Calculated properties

## monoclinic ZrO$_2$ (space group P2$_1$/c, no. 14), complex formed by a fluorine substitutional on oxygen and a fluorine substitutional on oxygen (F$_{O}$–F$_{O}$), q = +1, S = 1/2, 3-fold and 3-fold coordinated O sites with mean Zr–O distances of 2.09 and 2.09 Å, approximate C1 symmetry
r²SCAN on HSE06 geometries results
summed spin population Σρ(F): 0.05 electrons
summed spin population Σρ(O): 0.25 electrons
summed spin population Σρ(Zr): 0.69 electrons

## monoclinic HfO2 (space group P21/c), F on O's site next to Lu on Hf's site, charge +1, spin 1/2, on the O site with 3 Hf at a mean 2.08 Å, about C1 symmetry
r²SCAN on HSE06 geometries results
summed spin population Σρ(F): 0.00 electrons
summed spin population Σρ(Hf): -0.04 electrons
summed spin population Σρ(Lu): 0.01 electrons
summed spin population Σρ(O): 1.03 electrons

## rutile (TiO$_2$), complex formed by a fluorine substitutional on oxygen and a fluorine substitutional on oxygen (F$_{O}$–F$_{O}$), q = +1, S = 1/2, approximately C1 symmetry
DD-PBE0 on HSE06 geometries results
remark: this charge is never the stable one
summed spin population Σρ(F): 0.00 electrons
summed spin population Σρ(O): 0.03 electrons
summed spin population Σρ(Ti): 0.97 electrons

## rutile GeO2 (space group P42/mnm), F on O's site next to a vacancy of O, charge 0, spin 1/2, about C2v symmetry
DD-PBE0 on HSE06 geometries results
summed spin population Σρ(F): 0.03 electrons
summed spin population Σρ(Ge): 0.57 electrons
summed spin population Σρ(O): 0.40 electrons